Simulation summary

Calculations on amorphous As24Ge11.5Ga10S54.5 with HSE06 (remark: a learned potential made the glass) yield a computed bandgap without tail states of 2.43 eV.

Calculations on amorphous Ge34As19Ga7S40 with HSE06 (remark: a learned potential made the glass) yield a computed bandgap without tail states of 1.94 eV.

With HSE06, we obtain for amorphous Ge21.5As14S64.5 (remark: a learned potential made the glass) a computed bandgap without tail states of 3.00 eV.

With HSE06, we obtain for amorphous Sb24Ge20S56 (remark: a learned potential made the glass) a computed bandgap without tail states of 2.20 eV.

With r²SCAN+D3, we obtain for amorphous Ge40As18S42 (remark: a learned potential made the glass) a computed bandgap without tail states of 1.47 eV.

Calculations on amorphous Ge24S76 with HSE06 (remark: a learned potential made the glass) yield a computed bandgap without tail states of 3.22 eV.

With HSE06, we obtain for amorphous Ge34As19Sb7S40 (remark: a learned potential made the glass) a computed bandgap without tail states of 1.99 eV.

Calculations on amorphous Ge34Ga15Si11S40 with HSE06 (remark: a learned potential made the glass) yield a computed bandgap without tail states of 1.93 eV.

Calculations on amorphous Ge25As10S65 with HSE06 (remark: a learned potential made the glass) yield a computed bandgap without tail states of 3.02 eV.

Calculations on amorphous Ge18Si6Se76 with r²SCAN+D3 (remark: a learned potential made the glass) yield a computed bandgap without tail states of 1.82 eV.

With HSE06, we obtain for amorphous Ge32Sb14Si14S40 (remark: a learned potential made the glass) a computed bandgap without tail states of 1.75 eV.

Calculations on amorphous Sb24Si20S56 with HSE06 (remark: a learned potential made the glass) yield a computed bandgap without tail states of 2.58 eV.

Calculations on amorphous Ge19As13Se47.6S20.4 with HSE06 (remark: a learned potential made the glass) yield a computed bandgap without tail states of 2.49 eV.

With HSE06, we obtain for amorphous Ge36Si19S45 (remark: a learned potential made the glass) a computed bandgap without tail states of 2.14 eV.

With HSE06, we obtain for amorphous Ge25Si20Ga15S40 (remark: a learned potential made the glass) a computed bandgap without tail states of 2.15 eV.

With HSE06, we obtain for amorphous As24Si11.5Se36.8Te27.7 (remark: a learned potential made the glass) a computed bandgap without tail states of 1.92 eV.